Simulation summary

compound & space group & method & remark & result \\
\hline
Sr$_2$(SO$_4$)$_2$·H$_2$O & P3$_1$ & r²SCAN & with most of the surface rearranged & flatness of the Wulff polyhedron 1 \\
BaSe3S4 & P3 & GGA-PBEsol & - & weighted surface energy γ̄ (Wulff shape) 0.10 J/m^2; flatness of the Wulff polyhedron 1; E$_f$ of a 5 nm nanoparticle -0.484 eV atom⁻¹ \\
O3-LiFeO$_2$ & - & a search for hops corrected in HSE06 (with a learned potential, which alone relaxed some or all structures) & - & Li vacancy migration barrier along the lowest-energy path (HSE06) 0.63 eV \\
Co$_6$Zn$_2$CN & P4/mmm & r²SCAN & - & D$_{calc}$ 8.22 g/cm3; energy above the convex hull of competing phases 78 meV atom⁻¹; cohesive energy E$_c$ 4.34 eV atom⁻¹; DOS at E$_F$ 0.51 per eV per atom \\